DFT results

- beta-gallium oxide, Zn_Ga–Sn_Ga, charge 0, on the Ga site with 6 O at 1.94 to 2.07 Å, atom: O with 1 Ga at 1.83 Å, 1 Sn at 1.99 Å and 1 Zn at 2.06 Å, 2.0 Å from the defect: PBEsol ΔSCF on r²SCAN geometries (remark: such values missed their lab check) core-level O 1s binding-energy shift (relative to the same site in the perfect crystal) -0.05 eV, core-level O 1s binding-energy shift (relative to the mean over O's sites in the perfect crystal) -0.27 eV
- amorphous In-Zn-O with In:Zn = 1:2, O atom (bonded to 1 In and 3 Zn at 1.97 to 2.16 Å) (the lower in coupling of 2 such), defect-free quenched configuration #4: HSE06 on r²SCAN geometries (remark: such values missed their lab check; a learned potential made the glass) quadrupole coupling C_Q of ¹⁷O -2.71 MHz
- ordered Ga0.125Al0.875N (space group Cm), Sr_Al defect, atomically ordered alloy, substitution at the 2a Wyckoff site, 4 neighbouring N atoms, average site–N distance 1.90 Å: HSE06 distance from the Sr atom to its nearest neighbour, N (charge -1) 2.29 Å, displacement of the Sr atom from the lattice site (charge -1) 0.01 Å
- Al3Hf (space group I4/mmm), freestanding 1.99 nm thick membrane with (001) surface orientation, made, D022-ordered, 9-monolayer slab, Al termination at both surfaces, T = 300 K, current parallel to [110]: RPBE on rescaled r²SCAN geometries (remark: not checked against measurements) ballistic conductance per width 10.9 G₀/nm, ballistic conductance per cross-sectional area 0.418 ×10¹⁵ S/m², ratio to the bulk's ballistic conductance per area 0.920, ratio to the bulk's conductivity (at the same constant relaxation time) 0.668
- ordered Mg0.5Zn0.5O (space group Pmc21), Mn_Mg defect, chemically ordered alloy: r²SCAN distance from the Mn atom to its nearest neighbour, O (charge +3) 1.72 Å, displacement of the Mn atom from the lattice site (charge +3) 0.01 Å, distance from the Mn atom to its nearest neighbour, O (charge +2) 1.79 Å, displacement of the Mn atom from the lattice site (charge +2) 0.05 Å, distance from the Mn atom to its nearest neighbour, O (charge +1) 1.89 Å, displacement of the Mn atom from the lattice site (charge +1) 0.06 Å
- slab model of the monoclinic ZrO2 (001) surface (P21/c, free-standing, 6 cation layers), 2×1, no adsorbates, 2 Gd_Zr + 1 V_O / 54 Å², dopants mid-film: one-shot HSE06 on r²SCAN+rVV10 orbitals and geometries (remark: not checked against measurements; includes the doped film's leaving its phase; the k-mesh can miss a band edge; 4f levels left out) ionisation energy (mean of both faces) 8.83 eV, electron affinity (mean of both faces) 3.38 eV, computed band gap (counting any surface states) 5.5 eV
- cubic yttrium oxide, v_Y–N_O, charge state -1, total spin 1/2, Y site with CN = 6 (avg. Y–O 2.28 Å), point group ≈ C1: HSE06 (remark: this charge is never the stable one) net spin on all the N atoms 0.73 electrons, net spin on all the O atoms 0.25 electrons, net spin on all the Y atoms 0.02 electrons
- NiSi2 (space group Fm-3m), randomly placed Cu atoms on Si sites, 5.8 per 100 lattice sites, or 9% of the Si sites: PBEsol typical distance from Cu to the nearest Cu 3.80 Å, typical distance from Cu to the nearest Ni 2.42 Å, typical distance from Cu to the nearest Si 2.54 Å, typical distance from Ni to the nearest Ni 3.68 Å, typical distance from Ni to the nearest Si 2.28 Å, typical distance from Si to the nearest Si 2.66 Å